1. LaYGaAl intermetallic (Amm2, No. 38): DFT-HSE06 min. optical phonon freq. at Γ (imag. as negative) 100.3 cm^-1
2. Li2PbGeS4 (I-42m): DFT-r2SCAN min. optical phonon freq. at Γ (imag. as negative) 12.90 cm^-1, average high-frequency dielectric constant 6.695, long-wavelength index of refraction (isotropic average) 2.587, signed birefringence (n$_ε$ − n$_ω$) 0.012